Simulation summary

palladium(II) selenate (PdSeO4) [C2/c, no. 15] by r2SCAN -> lattice thermal conductivity in its best direction at 300 K by the Boltzmann equation in r2SCAN 7.54 W/(m K)
SrGa2Te4 [I-4] by r2SCAN -> lattice thermal conductivity in its best direction at 300 K by the Boltzmann equation in r2SCAN 0.88 W/(m K)